Computed values

LAK run on ScNi2In (Fm-3m), r2SCAN structure finished: product of bulk resistivity and electron mean free path, ρ₀λ, for constant mean free path = 9.26 ×10⁻¹⁶ Ω m²